Calculated properties

Crystal; Symmetry; Functional; Remark; Formation energy from the elements [eV per atom]; expt.
SrPbO2; P-3m1; DFT (PBEsol); -; -1.8; -
tetragonal V6MoFe; P4/mmm, tetragonal; PET-OMat-S (machine-learned potential); -; -0.1; -
tetragonal Ta2Ru5Co; P4/mmm, tetragonal; DFT (PBEsol); -; -0.2; -
tetragonal Ni5Cu; P4/mmm, tetragonal; SevenNet-l3i5 (machine-learned potential); -; 0.0; -
monoclinic ScTaFeGe2; C2/m, monoclinic; r²SCAN+rVV10; -; -0.4; -
tetragonal PbCd4Se2Te3; I-4m2, tetragonal; r2SCAN meta-GGA; -; -0.5; -
tetragonal Cs2BaIrO4; I-4m2, tetragonal; SevenNet-0 (machine-learned potential); not the ground state; -1.5; -
trigonal Nb3MoN2; P3m1, trigonal; PET-MAD-S 1.6 (machine-learned potential); -; -0.7; -
tetragonal HfCu2Zn; P4/mmm, tetragonal; SCAN; doubtful: it includes the strain energy of another functional's geometry; -0.1; -
trigonal Ir3Ni2Cu; P3m1, trigonal; DFT (PBEsol); -; 0.1; -
BaCaTi2O6; P4/mmm; r2SCAN meta-GGA; -; -3.4; -
CsTlCu2I4; I222; r2SCAN meta-GGA; -; -0.8; -
monoclinic Pb2Cd2SnSe5; C2/m, monoclinic; DFT (PBEsol); -; -0.5; -
tetragonal Nb4MoGe3; I4/mcm, tetragonal; PET-MAD-S 1.6 (machine-learned potential); -; -0.5; -
tetragonal Hf2IrPtCu2Al2; P-4m2, tetragonal; HSE06 hybrid DFT; doubtful: it includes the strain energy of another functional's geometry; -0.8; -
monoclinic Cd3Hg2Se3TeS; Cm, monoclinic; PET-OMat-S (machine-learned potential); -; -0.4; -
rock-salt germanium monosulfide; Fm-3m, cubic; DFT (PBEsol); -; -0.3; GeS (orthorhombic, Pnma): formation enthalpy -69 kJ/mol
tetragonal Ta2Ge; I4/mmm, tetragonal; AM05; -; -0.2; -
D03 triiron silicide; -; DFT (PBEsol); -; -0.4; formation enthalpy -93.8 kJ/mol, or -0.243 eV/atom (298 K)
orthorhombic RuRh; Pmma, orthorhombic; PET-OMat-S (machine-learned potential); -; 0.0; -
wurtzite indium arsenide; -; TM; -; -0.2; InAs (F-43m): formation enthalpy -58.6 kJ/mol, or -0.304 eV/atom (298 K)
C10H6F2AuI4N2; P-1; rVV10; -; -0.1; -
rhombohedral Ti2Se3; R-3m, rhombohedral; SevenNet-l3i5 (machine-learned potential); doubtful: it includes the strain energy of another functional's geometry; -1.1; -
tetragonal Ca4Zr3O10; I4/mmm, tetragonal; DFT (PBEsol); -; -3.2; -
thortveitite-type zinc pyrophosphate; -; MACE-MPA-0 (machine-learned potential); -; -2.1; Zn2P2O7 (C2/c): formation enthalpy -600 kcal/mol (single crystal, 298.15 K)
Ta4ZnTlC2; P-6m2; DFT (PBEsol); -; -0.4; -
orthorhombic CoPtAgCu; Pmm2, orthorhombic; SevenNet-0 (machine-learned potential); -; 0.1; -
trigonal NaCaScF6; P3, trigonal; r2SCAN meta-GGA; -; -4.0; -
tetragonal Sr3Mg4Y; P4/mmm, tetragonal; WC; -; -0.1; -
tetragonal KHBr2; I4/mcm, tetragonal; BEEF-vdW; -; -1.1; -
Mg4Sn2S3Se3; Cm; HSE06 hybrid DFT; -; -1.0; -
tetragonal Hf2NbGe2; P4/mbm, tetragonal; SevenNet-l3i5 (machine-learned potential); -; -0.7; -